Crystal; Space group; System; Method; Remark; Result
the reactant complex of the gas-phase abstraction Ru(EtCp)2 + H → Ru(cyclo[C(CH2CH2)CHCHCHCH])(EtCp) + H2; -; doublet; PBE0-D3(BJ)//ωB97X-D3(BJ); not checked against measurements; enthalpy relative to the separated reactants at 298 K -0.9 kJ/mol
gaseous ZnH(iPr); -; name: hydrido(isopropyl)zinc; binary-encounter-Bethe (BEB) theory on Hartree-Fock orbitals with an ωB97M-V threshold; not checked against measurements; "maximum total electron-impact ionization cross section 11.5 Å²; electron ionization (EI) cross-section peak energy 75 eV"
SiH2(NHtBu)2 adsorbed on fluorinated wurtzite ZnO(10-10), with 11.9 F per nm²; -; undissociated, 0.50 molecules/nm²; r²SCAN+rVV10; "the surface is metastable, as it has a lower form; a bond of the surface opens"; "surface deformation energy 1.23 eV; adsorbate strain energy (distortion/interaction analysis) 0.49 eV; ΔE_int of the deformed adsorbate and slab -3.50 eV; ΔEc,nl on adsorption (nonlocal dispersion term) -0.71 eV"
single adatom of Mo on Ta(110) with one quarter of its top-layer sites taken by Sn; -; -; transition-state theory on PBEsol with r²SCAN+rVV10's prefactor; "not checked against measurements; the added element's arrangement is assumed"; "single-path hopping rate in the most favorable direction at 25 °C 3.8e-15 s⁻¹; single-path hopping rate in the most favorable direction at 100 °C 1.2e-09 s⁻¹; single-path hopping rate in the most favorable direction at 250 °C 0.0022 s⁻¹; single-path hopping rate in the most favorable direction at 400 °C 6.6 s⁻¹"
a-Si₃N₄ with 4.3 NH₂/nm² and 4.3 NH/nm²; -; "reaction [C6H3N3]H* + RuO4 → [C6H3N3]ORuO2(OH)* at a full inhibitor layer of benzotriazole (bound by benzotriazole + NH2* → C6H4N3* + NH3; 3.4 per nm²), slab cell with a surface area of 1.16 nm²"; r²SCAN+rVV10; "one patch of a glass that a learned potential made; the slab has a lower form"; "H–O distance between the reacting atoms in the transition state 1.56 angstrom; C–O distance between the reacting atoms in the transition state 1.68 angstrom; C–H distance between the reacting atoms in the transition state 1.17 angstrom"
0°-aligned BN bilayer undergoing interlayer slip from Ab-Bc to Ab-Ca stacking; -; biaxially strained by -2%, stacking written from the bottom layer up, anion sites capitalized; optB86b-vdW; "not checked against measurements; sensitive to the choice of valence shells"; "shear domain wall energy γDW from the Frenkel-Kontorova model 0.707 eV/nm; γDW (tensile, Frenkel-Kontorova) 1.175 eV/nm; width of a tensile domain wall in the Frenkel–Kontorova model 11.59 nm"
amorphous In-Ga-Zn oxide (In:Ga:Zn = 2:1:3); -; "Zn atom (bonded to 4 O; 3.28 Å from the defect) at interstitial H (charge -1; as a hydroxyl; nearest metals In at 2.5 Å, Zn at 2.7 Å, In at 2.8 Å, In at 2.8 Å and In at 3.1 Å)"; LAK on r²SCAN geometries; "such values missed their lab check; a learned potential made the glass; it may ionize in a larger cell; metals trap two of the electrons, and in HSE06 such forms are almost never as stable as charge +1; includes a lasting rearrangement of the glass"; ⁶⁷Zn NMR quadrupolar coupling parameter C_Q -21.9 MHz
single interstitial K atom in a-La₂Si₂O₇; -; Fermi level in the centre of the gap; PBEsol on r²SCAN geometries; "not checked against measurements; a learned potential made the glass"; charge state with the lowest formation energy 1 e
clean Si(100)-p(2×2) surface with asymmetric dimers; -; "surface Si atom (bonded to 3 Si, and to N of the adsorbate; 0.3 Å below the adsorbate-free surface's top heavy atom) beside reacted SiH(NMe2)3 (split into C4H13N2Si (on Si) and C2H6N (on Si)), adsorbed at a surface density of 0.85 × 10¹⁴ per cm²"; r²SCAN ΔSCF on r²SCAN+rVV10 geometries; "its lab check passed, but had no case like this; other products may be lower"; "Si 2p3/2 binding energy (referenced to the vacuum level of the adsorbate-free surface, calibrated to one measured line) 104.79 eV; Si 2p3/2 CLS relative to the substrate component 0.54 eV; Si 2p3/2 initial-state shift vs. the substrate line 0.29 eV; Si 2p3/2 final-state shift vs. the substrate line 0.25 eV"
amorphous InGaZnO₄ (quenching rate = 3 K/ps) containing one interstitial O₂ molecule; -; EF = E_CBM, with respect to O₂(g), site bordering a void, geometry at charge 0: spin-triplet O₂, both O atoms without metal bonds; DD-PBE0; "a learned potential made the glass; not checked against measurements, and a related check on crystals missed; without dispersion; one site in one model"; "E^f (q = 0) 1.29 eV; E^f (q = -1) 0.18 eV; E^f (q = -2) -0.61 eV"
gas-phase reaction [Y(OtBu)3]2 → 2 Y(OtBu)3; -; -; PBE0-D3(BJ); not checked against measurements; "heat of dissociation at 298 K 294.0 kJ/mol; entropy of reaction, ΔS_rxn (T = 298 K, P = 1 bar) 273 J/(mol K)"
formation of surface-bound cyclopentadienyl and SiCl₃ from adsorbed cyclo[CH(SiCl₃)CHCHCHCH] on the Si termination of tetragonal MoSi₂(112); -; -; r²SCAN+rVV10//rev-vdW-DF2; "the same calculation in rev-vdW-DF2 missed its lab check; the saddle is mainly another motion than the bond's breaking"; "activation energy from the adsorbed reactant 1.82 eV; TS energy vs. gas-phase reactant -0.19 eV"
B2 YAl; -; structure optimized with r2SCAN; r²SCAN with spin–orbit coupling; -; ρ₀λ figure of merit in the constant-mean-free-path approximation 22.9 ×10⁻¹⁶ Ω m²
an isolated pair of neutral Ta and Pt atoms; -; lowest electronic state found, relative to the separate atoms; scalar-relativistic LDA; "not checked against measurements; lacks spin-orbit coupling, which matters here"; "E_int at R = 1.1 Å 171.9 eV; E_int at R = 1.2 Å 103.5 eV; E_int at R = 1.3 Å 61.34 eV; E_int at R = 1.4 Å 35.02 eV; E_int at R = 1.5 Å 18.40 eV; E_int at R = 1.6 Å 7.997 eV"
a-WO₃ with 4.1 OH/nm² (W native oxide model); -; "MoO2Cl2 adsorbed on a full inhibitor layer of ethanol (bound by EtOH + OH* → C2H5O* + H2O; 3.4 per nm²), less one molecule per cell,, slab cell with a surface area of 1.46 nm²"; optB88-vdW//r²SCAN+rVV10; "not checked against measurements; one patch of a glass that a learned potential made"; molecular adsorption energy (negative if bound) -0.77 eV
Mg + Re system (two neutral atoms in free space); -; energies in the center-of-mass system, collision at zero impact parameter, lowest state found; scalar-relativistic CCSD(T); "not checked against measurements; lacks spin-orbit coupling, which matters here; less sure, as one determinant describes the pair poorly"; closest-approach distance at 1 eV 2.351 angstrom
tungsten; Im-3m; sheared along [100] on (001), cell otherwise free to relax; RPBE; not checked against measurements; shear strain (engineering) at peak stress 22.6 %
monoclinic hafnia; -; Ti interstitial (Tiᵢ), charge -1, spin 1/2, about C1 symmetry, nucleus: Hf with 7 O at 2.03 to 2.25 Å, 5.15 Å from the atom with the most spin; DD-PBE0 on HSE06 geometries; -; net spin within the atom's Voronoi cell 0.008 electrons
Ne/h-BN (one atom on a free-standing monolayer with a single N vacancy); -; permeation TS, relaxed defect asymmetric about the sheet plane, one side designated upper; r²SCAN+rVV10; -; "highest harmonic wavenumber of the guest with the sheet frozen 596 cm⁻¹; 2nd largest harmonic wavenumber from the guest-only partial Hessian (sheet frozen) 379 cm⁻¹; frozen-sheet imaginary wave number ν̃‡ along the reaction coordinate 280 cm⁻¹"
a-SiO₂ slab with 4.1 surface OH per nm²; -; "reaction O-H* + AlMe3 → O-AlMe2* + CH4 (AlMe3 = trimethylaluminium) at a full inhibitor layer of acetic acid (bound by AcOH + OH* → C2H3O2* + H2O; 3.4 per nm²), 1.45 nm² periodic slab, gas held at 10 Pa"; transition-state theory on optB88-vdW//r²SCAN+rVV10; "not checked against measurements; one patch of a glass that a learned potential made; the slab has a lower form; with estimated vibrations"; "log10 of the net rate per site in s⁻¹ at 150 °C, ignoring competing reactions 0.7; log10 of the net rate per site in s⁻¹ at 250 °C, ignoring competing reactions 0.6; log10 of the net rate per site in s⁻¹ at 350 °C, ignoring competing reactions 0.2"
reaction 3 MoH2Cp2(g) + 1/3 Si3H8(g) → Mo3Si(s) + 6 CpH(g) + 4/3 H2(g); -; -; CCSD(T) with measured sublimation enthalpies and rev-vdW-DF2's formation energy of the solid; -; ΔH_rxn(298 K) -1.77 eV
H-loss channel forming HfHCl⁻ in DEA to gaseous HfH₂Cl; -; -; B2GP-PLYP-D3(BJ)//ωB97X-D3(BJ); not checked against measurements; thermodynamic threshold energy at 0 K 2.12 eV
non-crystalline In–Ga–Zn oxide with [In]:[Ga]:[Zn] = 5:1:3; -; "O atom (bonded to 2 In, 1 Ga and 1 Zn; 3.08 Å from the defect) at an O vacancy (charge 0; the missing O was bonded to 1 Ga and 2 Zn; nearest metals Ga at 1.6 Å, Zn at 1.7 Å, Zn at 1.7 Å, Zn at 3.0 Å and Zn at 3.2 Å)"; LAK on r²SCAN geometries; "such values missed their lab check; a learned potential made the glass"; ¹⁷O quadrupolar coupling constant C_Q 1.78 MHz
hydrogenated amorphous silicon carbonitride (SiCN:H) with 39% H (modelled as Si36N22C28H54); -; reaction Si-C + HBr → Si-Br + H-C of one molecule with one Si-C bond, at one 1.87 Å bond picked for a low product, with the attacked Si bonded to 1 H, 1 N and 2 C, and the leaving C to 4 Si at angles of 104°, 108° and 129° to the bond; r²SCAN+rVV10; "this method missed its lab check on reaction energies; the glass is a bond-switching model"; E(product) − E(empty glass) − E(free molecule) -1.58 eV
gas-phase dissociative electron attachment e⁻ + Si(OH)(OEt)3 → Si(OH)(OEt)2⁻ + OEt; -; -; B2GP-PLYP-D3(BJ)//ωB97X-D3(BJ); "not checked against measurements; a structure keeps a stray imaginary mode"; thermodynamic threshold energy at 0 K 3.98 eV
non-crystalline In–Ga–Zn oxide with [In]:[Ga]:[Zn] = 4:2:3; -; "In atom (bonded to 5 O; to 6 O without the defect; 3.04 Å from the defect) at interstitial H (charge -1; as a hydroxyl; nearest metals Zn at 2.5 Å, Zn at 2.5 Å, In at 2.6 Å, In at 2.9 Å and In at 3.0 Å)"; DFT-r2SCAN; "such values missed their lab check, which had only other elements; a learned potential made the glass; it may ionize in a larger cell; metals trap two of the electrons, and in HSE06 such forms are almost never as stable as charge +1"; "nuclear quadrupole interaction constant C_Q(¹¹⁵In) -311 MHz; asymmetry ηQ of the quadrupole coupling tensor 0.80"
the reaction SiH4* + Br* → SiH3* + HBr* on Si-terminated TaSi2(10-12); -; -; optB88-vdW//rev-vdW-DF2; not checked against measurements; reaction energy E_rxn, non-interacting separate adsorbates 1.00 eV
Si(OH)₃-OB(OH)₂ + HF + H₃O⁺ reaction in water (Si-O cleavage, borosilicate glass cluster model); -; with 3 extra water molecules treated explicitly, 1 mol L⁻¹ preassembled etchant, via an associative pathway; ωB97M-V/SMD//B3LYP-D4; this method missed its lab check; "reactant complex (RC) electronic energy relative to infinitely separated reactants -47.9 kJ/mol; relative electronic energy of TS1 (Si–F formation and 2 H transfers, separated reactants taken as zero) -7.1 kJ/mol; relative electronic energy of the adduct intermediate (separated reactants set to zero) -59.1 kJ/mol; ΔEel(TS2, Si–O cleavage + 2 H transfers) vs. separated reactants -24.2 kJ/mol; ΔE_elec of the product complex vs. separated reactants -73.7 kJ/mol"
gaseous HfCl2(StBu); -; name: (tert-butanethiolato)dichlorohafnium; ωB97M-V//ωB97X-D3(BJ); "not checked against measurements; a ground state's spin is unsure; spin-contaminated"; adiabatic electron affinity (AEA) 1.10 eV
Al₂O₃ on GaAs(001) (Ga-term.); -; model's 13 O atoms bonded to four Al in the amorphous Al2O3 in a stack; PBEsol on HSE06 geometries; "atoms' shifts narrowly missed their lab check; one small model of the interface"; "mean initial-state O 1s binding energy shift relative to the average in the amorphous Al₂O₃ interior 0.27 eV; lowest initial-state contribution to the oxygen 1s chemical shift from the mean peak position inside the amorphous Al₂O₃ -0.37 eV; maximum O 1s binding-energy shift in the initial-state approximation, referenced to the mean in the amorphous Al₂O₃ interior 0.73 eV"
clean (0001) facet of Ru; -; "dicarbonyl(cyclopentadienyl)(ethyl)ruthenium adsorbed on a full inhibitor layer of acetic acid (bound by AcOH → C2H3O2* + ½ H2; 7.6 per nm²), slab cell with a surface area of 1.57 nm²"; r²SCAN+rVV10; -; "closest approach of the molecule's O to any inhibitor H atom 2.72 angstrom; vertical distance of the precursor's Ru above the undisturbed layer's highest heavy atom 3.8 angstrom; adsorbate net charge from Bader analysis 0.00 e"
α-aluminum oxide; -; N-N pair (N_O–N_O), charge -1, spin 1/2, about C1 symmetry, nucleus: N with 4 Al at 1.87 to 1.99 Å, part of the defect and with the most spin; DFT-HSE06; -; "principal component of A(¹⁴N) with the smallest absolute value -9.17 MHz; nitrogen-14 hyperfine interaction tensor eigenvalue with the middle absolute value -9.37 MHz; principal ¹⁴N hyperfine coupling constant of largest magnitude 83.2 MHz; core-polarization correction to the ¹⁴N Fermi-contact hyperfine coupling -30.3 MHz"